| Compound | Case | Functional | Remark | Solution energy (relative to the free gas, negative if bound) [eV] |
|---|---|---|---|---|
| sp²-hybridized amorphous BN | one Ar atom, at the minimum-energy site of one simulation cell, centre 3.05 Å from the closest atom of the guest-free glass, closest contact Ar···B = 3.09 Å | rev-vdW-DF2 on r²SCAN+rVV10 geometries | not checked against measurements; the glass is a bond-switching model | -0.25 |
| amorphous SiOCN with 11% H (modelled as Si40O40N18C10H14) | one Ne atom, at one cell's lowest site, centred 2.91 Å from the nearest atom of the undisturbed glass, closest contact Ne to H 2.91 Å | r²SCAN on r²SCAN+rVV10 geometries | not checked against measurements; the glass is a bond-switching model | -0.06 |